{"compound": "ordered In0.5Ga0.5Sb", "space_group": "R-3m, no. 166", "method": "r²SCAN", "formation energy [eV per atom]": 0.01}